DFT results

transition-state theory on optB88-vdW//r2SCAN+rVV10 (no better than guessing on published processes) run on bare Cu(111) versus 4H-SiC(0001), with one H on each top Si atom, initial uptake of tetrakis(tert-butoxo)hafnium with no inhibitor, 10 Pa precursor partial pressure (remark: r2SCAN+rVV10 missed its lab check on sticking probabilities; first steps on ideal surfaces, not a film's selectivity; the limits are for a further step that takes 1 s or no time; this approach missed its lab check on selectivity; uptake on H-terminated SiC is rough) finished: lower bound on log10[r(Cu(111))/r(H:SiC)] at 250 °C = 18.5, lower bound on log10[r(Cu(111))/r(H:SiC)] at 350 °C = 14.0, log10 uptake-rate ratio Cu(111) / H-terminated SiC, upper limit, at 250 °C = 21.5, log10 uptake-rate ratio Cu(111) / H-terminated SiC, upper limit, at 350 °C = 18.4